First-principles data

According to DFT-HSE06, the (001) surface plane of tetragonal Ag4Au4Pt (space group I4/mmm) (4.1 Å thick) (remark: doubtful: the k-mesh, or the interpolation on it, may be too coarse) has a density of states within about 0.2 eV of the Fermi level of 0.181 states/eV per atom.
At the DFT-HSE06 level, the (11-20) surface plane of trigonal Bi2ZrHf3P2 (space group P3m1) (7.6 Å thick) shows a computed band gap of 0.0 eV.